Calculated properties

PBEsol + Landauer transport run on P substituting for Mo at the (112)[1-10] symmetric tilt grain boundary in C11b MoSi2, 1.22 solute atoms per nm² (remark: the same calculation in r2SCAN missed its lab check on pure metals' clean boundaries; may not be converged; sensitive to the cell, as the crystal has few channels) finished: increase in resistance-area product over the clean boundary = 6.5 fΩ m², resistance-area product = 20.2 fΩ m², mean reflection coefficient for electrons = 74.4 %, Landauer G/A = 0.03691 ×10¹⁵ S/m²
rev-vdW-DF2 run on Ti(N(CH3)2)2Cp(NH) adsorbed on N/Ti-terminated TiN(100) (remark: some starts fell apart, so it may be short-lived) finished: shortest interfacial Ti–N bond, adsorbate Ti to surface N = 1.98 angstrom, d_min(Ti_ads-Ti_surf) = 2.87 angstrom, shortest interfacial N–Ti bond, adsorbate N to surface Ti = 2.01 angstrom, longest Ti–N bond in the adsorbed species = 2.28 angstrom, d_C–N of the adsorbed species = 1.47 angstrom, longest Ti–C bond in the adsorbed species = 2.67 angstrom
HSE06 on r²SCAN geometries run on amorphous In-Ga-Zn oxide (In:Ga:Zn = 1:4:1), Ga atom (neighbours O at 1.86, 1.86, 1.93, 1.95 and 1.98 Å; nearest metal In at 2.99 Å; 2.12 Å from the defect) at an O vacancy (charge +1; the missing O was bonded to 1 In and 3 Ga; nearest metals Ga at 1.8 Å, Ga at 2.1 Å, Ga at 2.5 Å, In at 2.5 Å and Ga at 3.2 Å) (remark: not checked against measurements; a learned potential made the glass; this method's Ga and In couplings were 30 to 70% too small in two measured radicals; the isotropic part lacks core polarization; this form is never the stable one in HSE06) finished: isotropic component of the ⁶⁹Ga hyperfine coupling tensor = 4.7 MHz, smallest-magnitude principal component of the ⁶⁹Ga HFC tensor = 0.8 MHz, intermediate-magnitude principal component of the gallium-69 hyperfine interaction = 1.3 MHz, largest-magnitude principal value of the ⁶⁹Ga hyperfine tensor = 11.8 MHz
transition-state theory on rev-vdW-DF2//r²SCAN+rVV10 run on amorphous SiO2 with 4.1 OH per nm², Si3H8 adsorbed, 1.45 nm² cell, gas at 10 Pa (remark: not checked against measurements; one patch of a glass that a learned potential made; the slab has a lower form) finished: log10 of the equilibrium fractional coverage by the intact molecule at 250 °C, ignoring reactions = -7.8
TASK run on yttrium gold silicide YAu2Si2 [I4/mmm] (remark: not checked against measurements) finished: areal ballistic conductance for transport normal to the (001) plane = 0.413 ×10¹⁵ S/m², areal ballistic conductance for transport normal to the (100) plane = 0.408 ×10¹⁵ S/m², areal ballistic conductance for transport normal to the (110) plane = 0.397 ×10¹⁵ S/m², areal ballistic conductance for transport normal to the (101) plane = 0.418 ×10¹⁵ S/m², areal ballistic conductance for transport normal to the (111) plane = 0.405 ×10¹⁵ S/m², orientation-averaged ballistic conductance per unit area = 0.419 ×10¹⁵ S/m²
r²SCAN with semicore states run on amorphous phase of InGaZnO4 (270 K/ps quench), O atom (bonded to 1 In, 1 Ga and 2 Zn at 1.89 to 2.37 Å), defect-free, melt-quenched sample 5 (remark: such values missed their lab check; a learned potential made the glass; the sign means little, as η is near 1) finished: ¹⁷O QCC (C_Q) = -1.61 MHz
ωB97M-V//ωB97X-D3(BJ) run on the gas-phase dissociation MoMeF5 → MoMeF4 + F (remark: not checked against measurements) finished: BDE at 0 K = 3.11 eV
ωB97M-V with measured sublimation enthalpies and rev-vdW-DF2's formation energy of the solid run on reaction [RuCl2(CO)3]2(g) + 26/3 SiH2I2(g) → Ru2Si3(s) + 13/3 SiI4(g) + 4/3 SiHCl3(g) + 6 CO(g) + 8 H2(g) (remark: this method missed its lab check) finished: enthalpy of reaction at 298 K = -2.96 eV
rev-vdW-DF2 run on Pb on B's site in free-standing monolayer h-BN (remark: the conduction band edge is a weakly bound state; such values missed their lab check) finished: donor ionization energy (0/+1) = 4.75 eV, (−1/0) charge transition level below the CBM = 2.85 eV
HSE06-D3(BJ) on r²SCAN+rVV10 geometries run on one HF molecule on free-standing pristine monolayer 1H-MoS2, at the equilibrium physisorption geometry finished: calculated Eg at Γ (81-atom periodic sheet) = 2.17 eV
r²SCAN+rVV10 run on Ru(0001) (clean surface), reaction SiMe3(OMe) → SiMe3* + OMe* (SiMe3(OMe) = methoxytrimethylsilane), lateral cell area: 1.01 nm² (remark: not checked against measurements) finished: ΔE_rxn (separated reactants → adsorbed products, surface annealed) = -1.36 eV
transition-state theory on rev-vdW-DF2//r²SCAN+rVV10 (no better than guessing on published processes) run on bare TiN(100) against amorphous Al2O3 terminated by 7.2 OH per nm², initial uptake of MoOCl4 after the inhibitor aniline (100 Pa; a full layer wherever it stays), precursor partial pressure 10 Pa (remark: this method missed its lab check on sticking probabilities; first steps on ideal surfaces, not a film's selectivity; one patch of a glass that a learned potential made; the limits are for a further step that takes 1 s or no time; the slab has a lower form; this approach missed its lab check on selectivity; uptake on TiN(100) is rough) finished: lower end of the estimated range of log10 of the TiN(100) versus Al2O3 uptake-rate ratio at 250 °C = -14.0, upper limit of lg(R_TiN(100)/R_Al2O3) at T = 250 °C = -7.4
ωB97M-V/SMD//B3LYP-D4 run on second transition state in the aqueous cleavage of the Si-N bond of Si(NH2)3-NH2 (a cluster model of silicon nitride) by F⁻ with NH4⁺, 3 further explicit waters, etchant at 1 mol/L, its parts already together, associative path; at this point: Si-N breaks finished: Si-N Wiberg bond order (bond to the leaving group) = 0.11, IAO partial charge of the central Si = 1.83 e, IAO charge q(N) of the leaving atom = -0.85 e
DFT-HSE06 run on one added water molecule (whole or as two hydroxyls) in amorphous Ga-Zn oxide (Ga:Zn = 1:5), at a site beside a void where it rests at charge 0 as two hydroxyls, with O bonded to Zn at 1.94 Å, Zn at 2.01 Å, Zn at 2.36 Å, and O bonded to Zn at 2.12 Å, Zn at 2.13 Å, Zn at 2.14 Å, Fermi level at the conduction band minimum, against water vapour (remark: a learned potential made the glass; not checked against measurements, and a related check on crystals missed; without dispersion; one site in one model) finished: E_form, charge state 0 = -1.54 eV
DFT-r2SCAN run on amorphous In-Ga-Zn-O (In:Ga:Zn = 10:1:1), O atom (bonded to 3 In and 1 Zn; 3.74 Å from the defect) at interstitial H (charge -1; as a hydroxyl; nearest metals Zn at 2.5 Å, In at 2.6 Å, In at 2.6 Å, In at 3.0 Å and In at 3.3 Å) (remark: not checked against measurements; a learned potential made the glass; it may ionize in a larger cell; metals trap two of the electrons, and in HSE06 such forms are almost never as stable as charge +1; without the cell's charged background, about 0.2 eV higher per unit of positive charge; with the core hole its sign may differ) finished: O 1s XPS binding energy shift (initial-state approximation) referenced to the mean of all O sites in the defect-free film = -0.08 eV, O 1s binding energy shift without final-state effects, relative to the same atom in the absence of the defect = -0.45 eV
r²SCAN + Boltzmann transport with a constant relaxation time run on intermetallic LuNiSn [Pnma], r2SCAN-optimized geometry with lattice parameters b < a < c (remark: this method missed its lab check on Hall coefficients for a constant mean free path) finished: weak-field ordinary Hall coefficient at 295 K with the magnetic field along the a axis = 6.80 ×10⁻¹⁰ m³/C, weak-field ordinary Hall coefficient at 295 K with the magnetic field along the b axis = -0.187 ×10⁻¹⁰ m³/C, ordinary Hall resistivity per unit field ρH/B at 295 K for weak B along c (negative for electron-like conduction) = 3.15 ×10⁻¹⁰ m³/C, low-field ordinary Hall constant at 295 K, averaged over field directions (positive if hole-like) = 3.25 ×10⁻¹⁰ m³/C
r²SCAN + Boltzmann transport with a constant mean free path run on LaIrGe [I41md], r2SCAN structure (remark: this method missed its lab check; the bands' parts of the mean Hall coefficient nearly cancel, so unequal scattering could change even its sign) finished: apparent carrier concentration from the magnitude of the mean Hall coefficient at 295 K = 3.16 ×10²² cm⁻³, Hall mobility at 295 K divided by the mean free path in nm = 0.555 cm² V⁻¹ s⁻¹
DFT-r2SCAN run on amorphous In-Ga-Zn-O (In:Ga:Zn = 2:2:1), Zn atom (bonded to 4 O; 2.84 Å from the defect) at interstitial H (charge -1; as a hydroxyl; nearest metals Zn at 2.5 Å, Ga at 2.5 Å, In at 2.8 Å, Zn at 2.8 Å and In at 3.0 Å) (remark: such values missed their lab check; a learned potential made the glass; metals trap two of the electrons, and in HSE06 such forms are almost never as stable as charge +1) finished: nuclear quadrupole coupling constant C_Q of ⁶⁷Zn = 20.8 MHz, η (EFG) = 0.55
DFT-HSE06 run on Si dangling bond back-bonded to three Si atoms near the interface of a Si(001)/SiO2/La-doped HfO2 stack, 0.7 Å into the silicon from its upper (001) interface with SiO2 (interface 1) (remark: one site in one model; this method failed its lab check) finished: (0/-1) charge transition level above the Si VBM = 0.88 eV, E_CBM(Si) − ε(0/-1) = 0.25 eV, ε(0/-1) − E_VBM, a-SiO2 = 4.80 eV, (0/-1) charge transition level below the CBM of amorphous SiO2 = 2.67 eV, ε(0/-1) − E_VBM, a-HfO2 = 3.22 eV, (0/-1) charge transition level below the CBM of amorphous HfO2 = 2.33 eV
DFT-r2SCAN run on rhodium silicide RhSi [P213], free-standing (111) slab, 0.54 nm thick,, Rh-terminated upper face with the next Si layer 0.81 Å below the cut, dissimilar lower face, 8 atomic layers (remark: this method missed its lab check on elements' work functions) finished: electron work function W, mean of the top and bottom sides = 4.86 eV
CCSD(T)//ωB97X-D3(BJ) run on gas-phase ion-pair formation e⁻ + Se(vinyl) → Se⁻ + C2H3⁺ + e⁻ (remark: not checked against measurements) finished: Eth (thermochemical, 0 K) = 9.79 eV
transition-state theory on HSE06-D3(BJ)//r²SCAN+rVV10 run on otherwise clean Si(001)-2×1, with one Ga atom in the nearest like top site that isn't bonded to the site, reaction H* + H* → H2(g) (recombinative desorption) at neighbouring atoms of two dimers in one row (Si-H and Si-H), 2.36 nm² cell (remark: r2SCAN+rVV10 missed its lab check on barriers; a bare dimer is flat rather than buckled in some state) finished: lg(k/s⁻¹) at 400 °C = -2.1, lg(k/s⁻¹) at 600 °C = 1.6, lg(k/s⁻¹) at 800 °C = 4.0, lg(k/s⁻¹) at 1000 °C = 5.6
r²SCAN-D4/SMD//B3LYP-D4 run on cleavage of the Ge–O bond by aqueous HF2⁻ in the Ge(OH)F2-OGe(OH)3 cluster model of GeO2, microsolvated by 3 extra waters, 1 mol/L etchant, associative route (remark: this method missed its lab check) finished: Gibbs free energy of the reactant complex relative to the separated reactants at 25 °C = -9.4 kJ mol⁻¹, ΔG at 25 °C from the separated reactants to the first transition state (Ge–F bond formation with hydrogen transfer) = 0.8 kJ mol⁻¹, relative Gibbs energy of intermediate 1 (adduct, 25 °C, separated reactants = 0) = -50.3 kJ mol⁻¹, Gibbs free energy of TS2 (Ge–F bond formation with H transfer) relative to the separated reactants at 25 °C = -32.9 kJ mol⁻¹, ΔG(separated reactants → adduct Int2) at 25 °C = -69.8 kJ mol⁻¹, ΔG(separated reactants → H-transfer TS3) at 25 °C = -58.2 kJ mol⁻¹
DD-r²SCAN run on zinc-blende AlAs [F-43m], interstitial hydrogen atom neighboring a vacancy on the arsenic sublattice, global-minimum configuration found for each charge state (remark: not checked against measurements) finished: P_min (q = 0), lowest principal value of the elastic dipole tensor Pij (P > 0 for expansion) = -13.4 eV, middle principal value of the elastic dipole tensor Pij at q = 0 (positive = expands the crystal) = -11.4 eV, elastic dipole tensor, max. principal value (q = 0, > 0 for expansion) = 0.3 eV